## BaAgSn in Imm2
r²SCAN+SOC results
remark: doubtful: it includes the strain energy of another functional's geometry
heat of formation: -0.59 eV atom⁻¹

## BrCl2F6K3 in C2/m
DFT-PBEsol results
heat of formation: -1.77 eV atom⁻¹